[r2SCAN+rVV10] cubic MgO (100) slab model (rock salt, Fm-3m, 7 cation layers, no substrate), 3×3 cell, bare (remark: not checked against measurements): surface stress f_xx (x along the 8.88 Å cell edge, tensile > 0) = 3.58 N/m, surface stress τ transverse to the 8.88 Å unit-cell edge (τ > 0 tensile) = 3.58 N/m, magnitude of the shear component of the surface stress along the 8.88 Å axis = 0.00 N/m